First-principles data

| Crystal | Space group | System | Method | Result |
|---|---|---|---|---|
| barium tetragermanate-type BaSi₄O₉ | P321 | temperature: 600 K | DFT (r2SCAN) | v_median of heat carriers along the axis of smallest κ 2.0 km s⁻¹; median lifetime of phonons carrying heat along the worst-conducting direction 5.7 ps |
| monoclinic GdB₃O₆ (gadolinium metaborate) | C2/c | temperature: 600 K | DFT (r2SCAN) | v_median of heat carriers along the axis of smallest κ 2.4 km s⁻¹; median lifetime of phonons carrying heat along the worst-conducting direction 1.6 ps |
| orthorhombic BaBe₂B₂O₆ | Fddd | temperature: 300 K | DFT (r2SCAN) | median velocity of phonons carrying heat along the best-conducting direction 2.9 km s⁻¹; median phonon lifetime (heat-carrying modes, κ_max direction) 1.7 ps |
| monoclinic MoGdN₃ | C2/c | temperature: 300 K | DFT (r2SCAN) | v_median of heat carriers along the axis of smallest κ 1.8 km s⁻¹; median lifetime of phonons carrying heat along the worst-conducting direction 13 ps |